| formula | space group | case | method | lattice constant a [Å] | lattice constant c [Å] | mean distance from the doped site to its 6 nearest neighbours [Å] | change in volume per atom [%] |
|---|---|---|---|---|---|---|---|
| AlCo2Si2 | No. 164 | Li substituting for Al (LiAl), 11.1% Li-doped | DFT (r2SCAN) | 3.888 | 4.582 | 2.368 | -0.318 |